Simulation summary

Calculations on a Ti–vacancy defect pair (Ti_Si–V_C) in 4H-SiC (space group P6_3mc, #186) (4H polytype, charge +1, spin 1/2, on the hexagonal site of C and the quasi-cubic site of Si, about Cs symmetry, nucleus: C with 4 Si at 1.86 to 1.89 Å, 3.64 Å from the atom with the most spin, mean of 2 alike) with r2SCAN on HSE06 geometries (remark: in a test radical the isotropic part was over 25% off the all-electron value) yield a ¹³C Fermi contact term a of 13.7 MHz and an axial component b of the carbon-13 hyperfine tensor (A∥ = a + 2b) of 2.70 MHz.